DFT results

Sc4InN5 [I4/m] / DFT-r2SCAN / second-order elastic constant C13: 122.9 GPa / second-order elastic constant C33: 374.1 GPa / second-order elastic constant C44: 163.2 GPa / Poisson's ratio (Voigt–Reuss–Hill average): 0.214 / v_L (polycrystal): 8.792 km s⁻¹ / shear sound speed (polycrystalline): 5.302 km s⁻¹
LiAgSc2Se4 [I-4] / DFT-PBEsol / second-order elastic constant C13: 38.65 GPa / second-order elastic constant C33: 50.21 GPa / second-order elastic constant C44: 10.14 GPa / Poisson's ratio (Voigt–Reuss–Hill average): 0.414 / v_L (polycrystal): 3.506 km s⁻¹ / shear sound speed (polycrystalline): 1.344 km s⁻¹
Pd4FeMn3 [P4/mmm] / rVV10 (remark: not the ground state) / second-order elastic constant C13: 128.8 GPa / second-order elastic constant C33: 182.1 GPa / second-order elastic constant C44: 79.83 GPa / maximum local spin moment: 3.941 μ_B / magnetocrystalline anisotropy energy E_MCA (positive favors an easy axis): 0.012 meV per atom / MAE per unit volume (positive for easy-axis anisotropy): 0.124 MJ/m³
CuPdCo4 [P-6] / DFT (LDA) / second-order elastic constant C13: 152.4 GPa / second-order elastic constant C33: 416.3 GPa / second-order elastic constant C44: 80.42 GPa / maximum local spin moment: 1.683 μ_B / magnetocrystalline anisotropy energy E_MCA (positive favors an easy axis): 0.042 meV per atom / MAE per unit volume (positive for easy-axis anisotropy): 0.611 MJ/m³
MnCrV2 [P4/mmm] / DFT-r2SCAN / second-order elastic constant C13: 130.6 GPa / second-order elastic constant C33: 483.4 GPa / second-order elastic constant C44: 75.83 GPa / Poisson's ratio (Voigt–Reuss–Hill average): 0.312 / v_L (polycrystal): 7.318 km s⁻¹ / shear sound speed (polycrystalline): 3.826 km s⁻¹
PbCr7 [I4/mmm], lattice parameters set to Cr7Ga values / DFT-r2SCAN (remark: doubtful) / second-order elastic constant C13: 84.67 GPa / second-order elastic constant C33: 267.3 GPa / second-order elastic constant C44: 121.5 GPa / maximum local spin moment: 3.088 μ_B / Poisson's ratio (Voigt–Reuss–Hill average): 0.179 / v_L (polycrystal): 5.553 km s⁻¹
MnSiN2 [P63/mmc] / DFT-PBEsol (remark: not the ground state) / second-order elastic constant C13: 172.2 GPa / second-order elastic constant C33: 744.7 GPa / second-order elastic constant C44: 127.6 GPa / maximum local spin moment: 2.234 μ_B / Poisson's ratio (Voigt–Reuss–Hill average): 0.245 / v_L (polycrystal): 8.744 km s⁻¹
Pd2PtSc [P4/mmm] / DFT-r2SCAN / second-order elastic constant C13: 142.8 GPa / second-order elastic constant C33: 243.1 GPa / second-order elastic constant C44: 99.78 GPa / Poisson's ratio (Voigt–Reuss–Hill average): 0.316 / v_L (polycrystal): 4.815 km s⁻¹ / shear sound speed (polycrystalline): 2.499 km s⁻¹
Fe2LaSi [P63/mmc] / DFT-HSE06 (remark: doubtful: the cell isn't fully relaxed) / second-order elastic constant C13: 49.69 GPa / second-order elastic constant C33: 61.05 GPa / second-order elastic constant C44: 26.35 GPa / maximum local spin moment: 2.901 μ_B / Poisson's ratio (Voigt–Reuss–Hill average): 0.291 / v_L (polycrystal): 4.627 km s⁻¹
Pb2SBr2 [R-3m] / r2SCAN+rVV10 / second-order elastic constant C13: 15.07 GPa / second-order elastic constant C33: 27.54 GPa / second-order elastic constant C44: 10.13 GPa / Poisson's ratio (Voigt–Reuss–Hill average): 0.289
Ga2AlHf [P4/mmm] / DFT-PBEsol / second-order elastic constant C13: 83.50 GPa / second-order elastic constant C33: 180.4 GPa / second-order elastic constant C44: 55.00 GPa / Poisson's ratio (Voigt–Reuss–Hill average): 0.325 / v_L (polycrystal): 4.411 km s⁻¹ / shear sound speed (polycrystalline): 2.244 km s⁻¹
Al3Cu3PtCo [P4mm], lattice parameters set to CoPtNi3Al3 values / DFT-PBEsol / second-order elastic constant C13: 203.2 GPa / second-order elastic constant C33: 222.8 GPa / second-order elastic constant C44: 146.3 GPa / maximum local spin moment: 0.379 μ_B / Poisson's ratio (Voigt–Reuss–Hill average): 0.353 / v_L (polycrystal): 5.749 km s⁻¹
SnMg2GeP4 [I-4] / DFT-r2SCAN / second-order elastic constant C13: 55.02 GPa / second-order elastic constant C33: 87.95 GPa / second-order elastic constant C44: 45.93 GPa / Poisson's ratio (Voigt–Reuss–Hill average): 0.292 / v_L (polycrystal): 5.867 km s⁻¹ / shear sound speed (polycrystalline): 3.178 km s⁻¹
VAg3SSe3 [R3m] / HSE12s / second-order elastic constant C13: 15.38 GPa / second-order elastic constant C33: 29.55 GPa / second-order elastic constant C44: 10.91 GPa / Poisson's ratio (Voigt–Reuss–Hill average): 0.312 / v_L (polycrystal): 2.578 km s⁻¹ / shear sound speed (polycrystalline): 1.347 km s⁻¹
HgLiTlTe2 [I-4m2] / AM05 / second-order elastic constant C13: 19.59 GPa / second-order elastic constant C33: 53.50 GPa / second-order elastic constant C44: 4.37 GPa / Poisson's ratio (Voigt–Reuss–Hill average): 0.363
SnCuPd2 [P4/mmm] / HSEsol / second-order elastic constant C13: 146.1 GPa / second-order elastic constant C33: 222.3 GPa / second-order elastic constant C44: 69.79 GPa / Poisson's ratio (Voigt–Reuss–Hill average): 0.349 / v_L (polycrystal): 4.696 km s⁻¹ / shear sound speed (polycrystalline): 2.260 km s⁻¹
Zn2KCsP2 [P-3m1] / DFT-r2SCAN / second-order elastic constant C13: 10.36 GPa / second-order elastic constant C33: 60.20 GPa / second-order elastic constant C44: 17.77 GPa / Poisson's ratio (Voigt–Reuss–Hill average): 0.214 / v_L (polycrystal): 4.519 km s⁻¹ / shear sound speed (polycrystalline): 2.726 km s⁻¹
FeMnSi2 [P4/mmm] / DFT-PBEsol / second-order elastic constant C13: 175.3 GPa / second-order elastic constant C33: 413.3 GPa / second-order elastic constant C44: 125.7 GPa / Poisson's ratio (Voigt–Reuss–Hill average): 0.291 / v_L (polycrystal): 7.922 km s⁻¹ / shear sound speed (polycrystalline): 4.304 km s⁻¹
Sn2ZnNi9 [P4/mmm] / DFT-r2SCAN / second-order elastic constant C13: 153.3 GPa / second-order elastic constant C33: 251.4 GPa / second-order elastic constant C44: 115.5 GPa / maximum local spin moment: 0.587 μ_B / Poisson's ratio (Voigt–Reuss–Hill average): 0.305 / v_L (polycrystal): 5.604 km s⁻¹
NbS2 [R-3m] / r2SCAN+D3(BJ) / second-order elastic constant C13: 11.87 GPa / second-order elastic constant C33: 53.21 GPa / second-order elastic constant C44: 6.17 GPa / Poisson's ratio (Voigt–Reuss–Hill average): 0.288
Pt5Ni2RuTi2 [P4/mmm] / DFT-PBEsol / second-order elastic constant C13: 192.7 GPa / second-order elastic constant C33: 366.9 GPa / second-order elastic constant C44: 139.9 GPa / maximum local spin moment: 0.291 μ_B / Poisson's ratio (Voigt–Reuss–Hill average): 0.304 / v_L (polycrystal): 5.089 km s⁻¹
Ni2CrAlC [P4/mmm] / DFT-PBEsol / second-order elastic constant C13: 124.5 GPa / second-order elastic constant C33: 499.2 GPa / second-order elastic constant C44: 92.45 GPa / maximum local spin moment: 0.531 μ_B / Poisson's ratio (Voigt–Reuss–Hill average): 0.291 / v_L (polycrystal): 7.492 km s⁻¹
TlGeBiI6 [P312] / DFT-PBEsol / second-order elastic constant C13: 11.37 GPa / second-order elastic constant C33: 15.27 GPa / second-order elastic constant C44: 6.62 GPa / Poisson's ratio (Voigt–Reuss–Hill average): 0.349 / v_L (polycrystal): 1.989 km s⁻¹ / shear sound speed (polycrystalline): 0.958 km s⁻¹
MgY2HfO6 [R-3] / DFT-r2SCAN / second-order elastic constant C13: 39.53 GPa / second-order elastic constant C33: 137.7 GPa / second-order elastic constant C44: 51.60 GPa / Poisson's ratio (Voigt–Reuss–Hill average): 0.246 / v_L (polycrystal): 5.837 km s⁻¹ / shear sound speed (polycrystalline): 3.385 km s⁻¹